DFT results

| formula | symmetry | case | method | surface formation energy [J/m²] |
|---|---|---|---|---|
| Ir2TiScLa | I-4m2, No. 119 | (100) surface plane, 8.5 Å thin film | r2SCAN+D3(BJ)-ATM | 1.6 |